Calculated properties

formula; space group; method; result
Ba3Pd8In; R3m; r²SCAN; "unscreened Drude plasma energy 2.57 eV; unscreened plasma energy (minimum over polarisation directions) 2.37 eV; lowest bulk plasmon energy 8.73 eV; LSPR quality factor −ε′/ε″ (λ = 633 nm) 0.01; opaque-surface solar absorptance α_sol 47 %; daylight transmittance of a 10 nm film 25 %"
Sr2YAlTe5; Cmc2_1; r2SCAN + SOC; "spin splitting of the valence band 0.00 meV; k-linear spin-splitting coefficient of the valence band 0.07 eV Å; spin-orbit-induced spin splitting in the conduction band 0.00 meV"